First-principles data

When the neutral Ag vacancy in CuAu-ordered AgInSe2 is calculated with r2SCAN+rVV10, the change in net spin moment caused by a single vacancy is 0.00 μ_B.

When TiSi15C16 (P3m1) is calculated with DFT-r2SCAN, the shear modulus G is 178 GPa and the E-modulus is 422 GPa.

We ran r2SCAN+rVV10 on the (310) face of monoclinic CuMgSi3N5 (No. 9) (remark: may be polar) and found that its surface energy per unit area is 2.1 J m-2.

When monoclinic TiS3 (No. 11) is calculated with r2SCAN+rVV10, the compression modulus is 44 GPa.

When Mg-site Ga in rhombohedral Mg5Zn2O7 (No. 166) is calculated with a hydrogen-like model (on r2SCAN's band mass) (remark: a hydrogen-like estimate), the HSE06 depth of the Ga donor level below the CBM is 0.03 eV and the deepest defect energy level above the VBM or below the CBM, whichever is closer (DFT-HSE06) is 0.03 eV.

We ran r2SCAN+rVV10 on KSnCl3 (P212121) and found that its cell volume per atom is 28 Å^3/atom.

We ran r2SCAN+rVV10 on Sr6Zn3In2Sn2Se16 (I213) and found that its compression modulus is 42 GPa.

We ran DFT-r2SCAN on the (001) surface of H-type La2Si2O7 (P-1) (against: SiC) (remark: from the mean of two faces 0.5 eV apart; about 0.9 eV more on a face of like energy) and found that its ionization energy (IE) calculated with a semilocal XC functional is 6.44 eV and its χ (semilocal DFT) is 1.07 eV.

We ran DFT-r2SCAN on monoclinic La2NdCuAl2O9 (No. 13) (remark: 4f moments left out) and found that its maximum atomic magnetic moment μ_max is 0.75 μ_B, its μ_0M is 0.00 T and its energy advantage of parallel spin alignment over the best alternative arrangement is -101 meV per magnetic atom.

We ran DFT-r2SCAN on orthorhombic SnTa2O6 (No. 62) and found that its crystal density is 7.84 g/cm3, its decomposition energy (negative if stable) is 58 meV per atom and its atomisation energy per atom is 6.71 eV per atom.

When monoclinic Li23CuHf12O36 (No. 5) is calculated with DFT-r2SCAN, the theoretical band-gap energy is 2.3 eV.

We ran r2SCAN+rVV10 on monoclinic AgMg3Pd(PO4)3 (No. 15) and found that its ΔH_f is -2.4 eV per atom.